Calculated properties

| Crystal | Theory | Remark | Result |
|---|---|---|---|
| In–Si–Al–Zn–O glass (21.2 at.% In, 9.7 at.% Si, 5 at.% Al, 2.7 at.% Zn and 61.4 at.% O) | r2SCAN+rVV10 | a learned potential made the glass | average Born effective charge of Al 2.80 e; average Born effective charge of In 3.20 e; average Born effective charge of O -1.94 e; average Born effective charge of Si 3.24 e; average Born effective charge of Zn 2.10 e |
| In–Ga–Zn–O glass (16.9 at.% In, 13.6 at.% Ga, 11.9 at.% Zn and 57.6 at.% O) | r2SCAN+rVV10 | a learned potential made the glass | average Born effective charge of Ga 2.92 e; average Born effective charge of In 3.24 e; average Born effective charge of O -2.09 e; average Born effective charge of Zn 2.16 e |
| InGeTeS glass (atomic ratio In:Ge:Te:S = 18:31:10:41) | r2SCAN+rVV10 | a learned potential made the glass | average Born effective charge of Ge 2.25 e; average Born effective charge of In 3.14 e; average Born effective charge of S -2.53 e; average Born effective charge of Te -2.03 e |
| GeTeSe glass (atomic ratio Ge:Te:Se = 43:17:40) | r2SCAN+rVV10 | a learned potential made the glass | average Born effective charge of Ge 2.20 e; average Born effective charge of Se -1.81 e; average Born effective charge of Te -1.34 e |
| amorphous Ge25In13Se62 | r2SCAN+rVV10 | a learned potential made the glass | average Born effective charge of Ge 2.43 e; average Born effective charge of In 3.02 e; average Born effective charge of Se -1.63 e |
| amorphous Al38Si28Sr20Hf14 oxynitride with 22% N | r2SCAN+rVV10 | a learned potential made the glass | average Born effective charge of Al 2.64 e; average Born effective charge of Hf 4.14 e; average Born effective charge of N -2.33 e; average Born effective charge of O -1.96 e; average Born effective charge of Si 3.11 e; average Born effective charge of Sr 2.52 e |
| Sn–In–O glass (20.5 at.% Sn, 15.4 at.% In and 64.1 at.% O) | r2SCAN+rVV10 | a learned potential made the glass | average Born effective charge of In 3.33 e; average Born effective charge of O -2.10 e; average Born effective charge of Sn 4.06 e |
| amorphous Sb40Se52Te8 | r2SCAN+rVV10 | a learned potential made the glass | average Born effective charge of Sb 3.22 e; average Born effective charge of Se -2.23 e; average Born effective charge of Te -1.84 e |
| Al–Hf–Zr–La–O glass (28.8 at.% Al, 3.8 at.% Hf, 3.8 at.% Zr, 1.9 at.% La and 61.5 at.% O) | r2SCAN+rVV10 | a learned potential made the glass | average Born effective charge of Al 2.82 e; average Born effective charge of Hf 4.66 e; average Born effective charge of La 4.02 e; average Born effective charge of O -2.03 e; average Born effective charge of Zr 4.59 e |
| La–Te–O glass (19.4 at.% La, 17.2 at.% Te and 63.4 at.% O) | r2SCAN+rVV10 | a learned potential made the glass | average Born effective charge of La 4.21 e; average Born effective charge of O -2.24 e; average Born effective charge of Te 3.53 e |
| amorphous Si86Ge14 oxide | r2SCAN+rVV10 | a learned potential made the glass | average Born effective charge of Ge 3.20 e; average Born effective charge of O -1.61 e; average Born effective charge of Si 3.22 e |
| Si–La–B–O–N glass (34.1 at.% Si, 4.2 at.% La, 3.8 at.% B, 13.3 at.% O and 44.6 at.% N) | r2SCAN+rVV10 | a learned potential made the glass | average Born effective charge of B 2.05 e; average Born effective charge of La 3.97 e; average Born effective charge of N -2.38 e; average Born effective charge of O -2.09 e; average Born effective charge of Si 3.22 e |